formula	symmetry	case	method	result
KBa4P3O	I4/mcm	-	r²SCAN+D3(BJ)-ATM	mean atomic volume 29 Å3/atom
Sr2TiSnO6	I4/m	-0.75% uniaxial strain along [001]	LDA	ΔE vs. the undeformed cell 0.605 meV/atom; uniaxial stress (+ tensile, − compressive) -2.128 GPa